- Ge (germanium), B-Bi pair (B_Ge–Bi_Ge), defect charge 0, lattice constants taken from experiment: r2SCAN average net Bader charge of 3 germanium atoms at a distance of 2.7 Å from the defect centre 0.12 e, average net Bader charge of 3 germanium atoms at a distance of 3.4 Å from the defect centre -0.03 e, average net Bader charge of 5 germanium atoms at a distance of 4.0 Å from the defect centre -0.01 e, average net Bader charge of 3 germanium atoms at a distance of 4.8 Å from the defect centre -0.01 e, Bader effective charge of an individual Ge atom at a distance of 5.3 Å from the defect center 0.00 e, Bader effective charge of an individual Ge atom at a distance of 5.6 Å from the defect center 0.00 e
- thermal MoSi2 ALD (MoI4 → SiH3N(CH3)2) on the Si-terminated (10-11) face of hexagonal-phase MoSi2, doses: 10 Pa for 2 s then 100 Pa for 10 s, with 5 s purges: a mean-field microkinetic model on r2SCAN+rVV10//rev-vdW-DF2 (worse than guessing on published processes) (remark: this model missed its lab check; growth from the precursor alone may be false; saturation is unsure, as dense layers rebuild the surface; unlimited, CVD-like growth from an endless supply of gas, off the film's composition, with solid C favoured) net Mo loading per cycle at T = 400 °C 190 atoms/nm², net Si loading per cycle at T = 400 °C 1.3 atoms/nm²
- SiH2I2 adsorbed on Ni-terminated δ-Ni2Si(100) (axes b < a < c) precovered with 22.9 Ni per nm², simulation cell of 1.05 nm² in the surface plane: rev-vdW-DF2 (remark: it may split as it lands) shortest interfacial I–Ni bond, adsorbate I to surface Ni 2.58 Å, I–Si bond length in the adsorbate 2.54 Å, d_max(Si-H) within the adsorbate 1.50 Å
- reaction Ni(CH2CHCH2)(Cp)* → Ni(Cp)* + CH2CHCH2* on Al/Ni-terminated NiAl(110) precovered with 5.3 CH3 per nm², simulation cell of 0.94 nm² in the surface plane: rev-vdW-DF2 (remark: this method missed its lab check on clean surfaces' barriers; DFT didn't follow the whole path; the clean surface's value is doubtful; it binds differently on the clean surface) ΔE_TS relative to the clean surface (gas-phase reference for both) -0.16 eV
- SiF3-N(SiH3)2 + HF reaction in water (Si–N bond breaking, silicon nitride cluster model), microsolvated by 2 extra waters, 1 mol/L etchant, associative route: DLPNO-CCSD(T)/CBS//B3LYP-D4 plus ωB97M-V/SMD solvation (remark: this method missed its lab check; no saddle was found, so a constrained structure stands in for it) ΔG(TS4) vs. separated reactants (Si–N cleavage, 25 °C) 1.4 kJ/mol
- AlSb (F-43m), interstitial H at the Sb core of the 30° Shockley partial, Burgers vector 1/6⟨112⟩, line along ⟨110⟩, glide plane (111), core structure: glide set, with its core atoms paired along the line, one defect per 17.5 Å of line: r2SCAN (remark: not checked against measurements) ε(+1/-1) − E_VBM in the bulk 0.48 eV
- amorphous In2O3, O atom (bonded to 4 In; 3.25 Å from the defect) at an O vacancy holding two H (charge +2; as one H on metal and a hydroxyl; the missing O was bonded to 3 In; nearest metals In at 2.2 Å, In at 2.3 Å, In at 2.4 Å, In at 3.2 Å and In at 3.2 Å): HSE06 on r2SCAN geometries (remark: such values missed their lab check; a learned potential made the glass) C_Q(¹⁷O) -3.07 MHz
- hydroxylated monoclinic HfO2(001), with 7.6 bridging OH per nm², Hf atom (in C4H12HfN2; bonded to 2 N, and to 3 O of the surface) of the adsorbed product of the step O-H* + O-Hf(NMe2)3* → (O)2Hf(NMe2)2* + HNMe2 (earlier: Hf(NMe2)4 binds at O-H and loses NMe2 as HNMe2), coverage 0.95 per nm²: PBEsol ΔSCF on r2SCAN+rVV10 geometries (remark: not checked against measurements; the product may have lower forms; less sure for a transition metal in a compound) change in hafnium 4f7/2 binding energy from Hf bound to 4 N in tetrakis(dimethylamino)hafnium gas 0.64 eV
- Mo2C (dimolybdenum carbide) (Pbcn), F_i diffusion: r2SCAN (remark: not checked against measurements) E_m along [001] (no ZPE) 0.45 eV, E_m along [001] (with ZPE) 0.44 eV
- bare Si(001) slab with the (2×1) reconstruction, band of the antisymmetric Si-C stretch of C bonded to four Si (mixed with the rock of SiH3 bonded to Si; rock of SiH2 bonded to C and Si; the lower in wavenumber of 2 such; one mode per cell) at the reacting site after the step Si2H6(g) → Si2H5* + H* (at the two atoms of one dimer (bare Si and bare C)), lateral cell size 2.4 nm²: rev-vdW-DF2 (remark: the product may have lower forms; less sure, as it couples to atoms that were held) harmonic wavenumber 509 cm^-1
- indium zinc oxide (amorphous, 1 In per 2 Zn), O atom (neighbours Zn at 1.90 Å (which has 4 O), Zn at 1.92 Å (4 O), Zn at 1.96 Å (4 O), Zn at 2.16 Å (4 O); 3.8 Å from the defect) at an O vacancy holding one H (charge -1; as H on metal; the missing O was bonded to 2 In and 2 Zn; nearest metals Zn at 1.9 Å, In at 1.9 Å, Zn at 2.4 Å, In at 2.6 Å and Zn at 3.0 Å): r2SCAN ΔSCF (remark: not checked against measurements; a learned potential made the glass; it may ionize in a larger cell; metals trap two of the electrons, and in HSE06 such forms are almost never as stable as charge +1; without the cell's charged background, about 0.2 eV higher per unit of positive charge) O 1s XPS binding energy shift vs. the mean over O atoms in the defect-free film 0.06 eV
- the gas-phase dissociative electron attachment e⁻ + Sc(OH)(OEt)2 → Sc(OH)(OEt) + OEt⁻: r2SCAN-D4//ωB97X-D3(BJ) (remark: not checked against measurements) E_th (thermochemical, 0 K) 3.18 eV